Simulation summary

V₃CrC₄(100) (Pm3̄m) by r²SCAN -> specific surface energy 1.42 J m-2
Bi₃GaO₆(130) (Cmc2₁) by r²SCAN -> specific surface energy 0.43 J m-2
BaNd₄Os₅Si₁₅(121) (I4) by r²SCAN -> specific surface energy 1.45 J m-2
half-Heusler MnCoSb (F-43m), (210) surface by r²SCAN -> specific surface energy 1.50 J m-2
Mn₁₃Ge₂I₂₄(101̄) (P1̄) by r2SCAN+U+rVV10 -> specific surface energy 0.21 J m-2
WMoSe₂S₂(0001) (P6̄m2) by r2SCAN+rVV10 -> specific surface energy 0.18 J m-2
Li₂GdSiO₃N(001) (Cm) by r²SCAN (remark: may be polar) -> specific surface energy 1.75 J m-2
MgCu₃(112̄3) (R3m) by r²SCAN -> specific surface energy 1.47 J m-2
NaTaTe₂(101̄1) (P6₃/mmc) by r2SCAN+rVV10 -> specific surface energy 0.55 J m-2
TaNi5Be2 (P4/mmm), (100) surface, no spin by r²SCAN -> specific surface energy 2.57 J m-2
Eu2Pt2O7 (Fd-3m), (110) surface by r²SCAN -> specific surface energy 1.61 J m-2
La₂CoScO₆(112̄) (P2₁/c), spin polarisation off by r²SCAN (remark: perhaps lowered by a distortion) -> specific surface energy 1.34 J m-2
Ta₃NbW₂Re₄(105) (I4/mmm) by r²SCAN -> specific surface energy 3.64 J m-2
AgSc₃₁Se₃₂S₁₆(212̄) (P1̄) by r²SCAN -> specific surface energy 0.48 J m-2
Sc₂CuAs(010) (Cmcm) by r²SCAN -> specific surface energy 0.76 J m-2
Zr₂VRe₃(0001) (R3̄m) by r²SCAN -> specific surface energy 2.92 J m-2
RuInSi₂P₅(111̄) (P1) by r²SCAN -> specific surface energy 1.05 J m-2
Cr₂V₄N₇(0001) (P6̄m2) by r²SCAN -> specific surface energy 2.80 J m-2
NaBiTe2 (Fd-3m), (210) surface by r2SCAN+rVV10 -> specific surface energy 0.43 J m-2
B₄AsP₃(001) (I4̄2m) by r²SCAN (remark: may be polar) -> specific surface energy 2.27 J m-2
AlTiO₃(011̄2) (R3̄) by r²SCAN -> specific surface energy 1.48 J m-2
MgIrSn(110) (F4̄3m) by r²SCAN -> specific surface energy 1.14 J m-2
ordered NiGe₀.₇₅Si₀.₂₅(103) (P2₁/m), spin polarisation off by r²SCAN -> specific surface energy 1.66 J m-2
MnAl₇Nb₈O₃₁F(001) (Pm) by r²SCAN (remark: may be polar) -> specific surface energy 0.86 J m-2